DFT results

Crystal	Space group	Case	Method	Remark	Result	experiment
Ca2CdAs2(0 1 0)	Cmc21, orthorhombic	thickness t = 16.2 Å	GGA-PBEsol	-	electron affinity 2.67 eV	-
Ca4Mg3	I4/mmm, tetragonal	-	r²SCAN	-	density of states within about 0.4 eV of the Fermi level 0.750 states/eV per atom	-
ZnO	Pbca, orthorhombic	neutral O vacancy, cell size N_atoms = 32	HSE	-	calculated widest gap near the Fermi level 2.950 eV; calculated gap between filled and empty levels 2.950 eV	ZnO (phase not stated): band gap = 3.4 eV (intrinsic, undoped)
LaCoGe3(1 0 0)	I4mm, tetragonal	thickness t = 4.3 Å	HSE	-	density of states within about 0.2 eV of the Fermi level 0.643 states/eV per atom	-
MgZn6O7	R3m, rhombohedral	Al at the Zn position (site 2 of 6), Al doping level: 16.7%	r²SCAN	doubtful	calculated widest gap near the Fermi level 0.484 eV	-
Na3ScF6	P21/c, monoclinic	H at the F position (site 1 of 3), 1 of 24 replaced	r2SCAN+rVV10	-	substitution energy 5.38 eV	-
HfTiIr4Zn2	P4/mmm, tetragonal	Zr at the Ti position, 1 of 4 replaced	r2SCAN+rVV10	-	substitution energy 0.32 eV	-
TaCoTe5	Cmcm	sheet, 1 layer	rVV10	-	work function 4.99 eV	-
Hf3TiVN5	R3m, rhombohedral	-	r²SCAN	-	density of states within about 0.4 eV of the Fermi level 0.461 states/eV per atom	-
CaLa3Rh4Sn8	Cm, monoclinic	-	r²SCAN	-	formation energy -0.79 eV/atom	-
FePt8	I4/mmm, tetragonal	-	GGA-PBEsol	-	lowest optical phonon at the zone centre (negative if imaginary) 96.34 cm⁻¹	-
PbSn4S5	I4	neutral Sn-on-S antisite (next to 1 Pb and 5 Sn), 30-atom cell, from the pure elements	optB88-vdW	doubtful: it includes the strain energy of another functional's geometry	formation energy 2.80 eV	-